HfZrCuSi4 in Cmcm, (101) surface by DFT (r2SCAN) -> E_vac − EF 4.23 eV
Ca3Pd2 in R-3 by r2SCAN+rVV10 -> elastic shear modulus 20 GPa, Young's modulus (Y) 53 GPa
GeAsTe₂ in P4/mmm, interstitial helium atom by r2SCAN+rVV10 -> single-atom helium binding energy in the host -1.09 eV, relaxation volume of one He interstitial 15.0 Å3, total magnetic moment of the cell with one extra He atom relative to the pristine cell 0.00 μ_B
Rb₂Zn₃F₈ in R-3m by r2SCAN+rVV10 -> volume 16.0 Å3/atom
Au₂SnSe₃ in Cc by r2SCAN+rVV10 -> elastic shear modulus 10 GPa, Young's modulus (Y) 27 GPa
CeNi₃Zn₂ in P6/mmm, neutral zinc vacancy defect by DFT (r2SCAN) -> net moment change per monovacancy (ΔM_vac) 1.79 μ_B
La2Ir3Pb5 in Ibam, (101) surface by DFT (r2SCAN) -> adsorption energy of intact H₂O (r²SCAN) -0.77 eV
beta-TeO2 in Pbca, (001) surface by r2SCAN+D4 -> ionization potential (IP) 6.09 eV
La₂Ni₇Al₃ in P2/m by r2SCAN+rVV10 -> formation energy per atom -0.44 eV per atom
Be₁₅InGe₁₆P₃₂ in P-4 by hybrid DFT (HSE06) -> net magnetic moment μ 0.00 Bohr magnetons per atom
Na₂ZnTe₂ in Ibam by DFT (r2SCAN) -> volume 28.9 Å3/atom
Mn7F16 in C2/m by r2SCAN+U, with faces that a learned potential relaxed and DFT didn't -> E_f (5 nm NP, from slabs relaxed by MLIP, not DFT) -2.829 eV per atom
Ti₆AlSb(1 0 0) in Pm-3 by DFT (r2SCAN) -> E_surf 1.70 J/m²
Y5Zr3N8 in R-3m, (01-12) surface by the study of adsorption in HSE06 (starting from r2SCAN's structures) (remark: on one of two sides that nearly tie) -> E_ads(O) from HSE06 -0.412 eV
Fe₃AlSi₂ in P4/mmm, interstitial lithium atom by DFT (PBEsol) -> single-atom lithium binding energy in the host -4.60 eV, insertion voltage for a single Li atom -4.60 V, relaxation volume of one Li interstitial 19.2 Å3, total magnetic moment of the cell with one extra Li atom relative to the pristine cell 1.95 μ_B
Al2CS in I-42d by r2SCAN+rVV10 -> volume 15.2 Å3/atom
Mg₂Si₂AsP₃ in C2 by DFT (r2SCAN) -> volume 21.4 Å3/atom
Zr₃TiO₈(0 0 1) in I-42m by HSE06, as a correction to r2SCAN (remark: about 0.5 eV less on a face of like energy) -> HSE06 electron affinity 3.49 eV, ionisation potential at the HSE06 level 8.70 eV
Sc₁₁Rh₄Al₉ in Cmmm by DFT (r2SCAN) -> net magnetic moment μ 0.00 Bohr magnetons per atom
Cs₂MgFe(CN)₆ in Fm-3m by hybrid DFT (HSE06) -> calculated Eg (direct) 6.02 eV, calculated Eg (with SOC) 5.77 eV
scheelite-type CaMoO4 in I41/a, (001) surface by G0W0@r2SCAN, with the vacuum from r2SCAN -> G0W0 electron affinity of the most stable surface 3.18 eV, ionisation energy of the most stable surface (G₀W₀) 8.89 eV
V₄Mo₂O₁₃ in P1 by r2SCAN+U -> incompressibility 69 GPa
Y2InGaGe in Pmc21 by DFT (r2SCAN) -> net magnetic moment μ 0.00 Bohr magnetons per atom
Sr7Cu16CrO24 in Cm by DFT (r2SCAN) -> largest local moment 2.88 μ_B, volume magnetization μ0M 0.00 T, energy of the lowest non-ferromagnetic order relative to the ferromagnetic state -66 meV per magnetic atom
HfMo₂O₈ in P-31c, substitutional antimony on the molybdenum site by the study of a defect (r2SCAN+rVV10, against HSE06's band edges) -> formation energy of the defect with the Fermi level at mid-gap, under growth conditions that favour it 2.24 eV
Mg₃Ni₂Ga₉ in Immm by r2SCAN+rVV10 -> net magnetic moment μ 0.00 Bohr magnetons per atom
Sr₃In₂(AsO₄)₄ in P2₁/c by hybrid DFT (HSE06) -> calculated Eg (direct) 4.95 eV, calculated Eg (with SOC) 4.95 eV, calculated density 4.87 g/cc, energy above the convex hull of competing phases -14 meV per atom
Ag₂MgSiTe₄ in I-4 by r2SCAN+rVV10 -> net magnetic moment μ 0.00 Bohr magnetons per atom
Sc₅Ge₃ in P6₃/mcm by DFT (r2SCAN) -> elongation of the equilibrium crystal shape 1, degree of flatness of the equilibrium particle shape 1.23, area fraction of the dominant facet family in the Wulff shape 31 %, Wulff-shape surface energy Σγ_hkl A_hkl/ΣA_hkl 1.49 J/m², formation energy E_f of 5 nm NPs -0.685 eV per atom, ECS sphericity 0.96
ThSe in Fm-3m by DFT (r2SCAN) -> net magnetic moment μ 0.00 Bohr magnetons per atom
NiRuGa₂(1 1 1) in P4/mmm by RPBE -> RPBE adsorption energy of H -0.42 eV
Ba₂ZnN₂ in I4/mmm by DFT (r2SCAN) -> formation energy per atom -0.61 eV per atom